Computed values

| Compound | Space group | Method | Result |
|---|---|---|---|
| Mn3V(PO4)4 | No. 6 | r²SCAN+U shifted to the HSE06 gap | refractive index n along [010] at λ = 589 nm 2.49; n at 589 nm along the indicatrix axis 23° from the crystallographic c axis 2.04; RI at 589 nm (vibration direction 23° from a) 2.56 |
| Sr2Ag4In5 | No. 71 | DFT-r2SCAN | second-order elastic constant C44 15.7 GPa; second-order elastic constant C55 18.7 GPa; second-order elastic constant C66 11.6 GPa |
| SrMn2S4 | Fdd2 | r²SCAN shifted to the HSE06 gap | theoretical E_onset − Eg 0.37 eV; E_onset (direct absorption, α = 10/μm) 1.81 eV; absorption coefficient at 589 nm from direct transitions 18 per μm; ideal solar cell efficiency for a 0.5 μm thick absorber with direct absorption only 21.8 % |
| Nd2Br5 | P21/m | r²SCAN+rVV10 | volume 31 Å3/atom |
| NpNbO4 | No. 15 | DFT-r2SCAN | formation energy per atom -3.3 eV atom⁻¹ |
| Ni2TaAl | P63/mmc | DFT-r2SCAN | imaginary dielectric function ε2 (interband only) at 0.5 eV 12; imaginary dielectric function ε2 (interband only) at 0.75 eV 18; imaginary dielectric function ε2 (interband only) at 1 eV 30; imaginary dielectric function ε2 (interband only) at 1.25 eV 25; imaginary dielectric function ε2 (interband only) at 1.5 eV 12; imaginary dielectric function ε2 (interband only) at 2 eV 18 |
| LaPd4B | No. 191 | DFT-r2SCAN | imaginary dielectric function ε2 (interband only) at 0.5 eV 51; imaginary dielectric function ε2 (interband only) at 0.75 eV 33; imaginary dielectric function ε2 (interband only) at 1 eV 30; imaginary dielectric function ε2 (interband only) at 1.25 eV 30; imaginary dielectric function ε2 (interband only) at 1.5 eV 24; imaginary dielectric function ε2 (interband only) at 2 eV 23 |
| Y5BiSe4 | C2/m | r²SCAN+rVV10 | CIELAB lightness 53; a* (CIELAB colour) 12; colour coordinate b* -3; chroma in the CIE L*a*b* colour space 12 |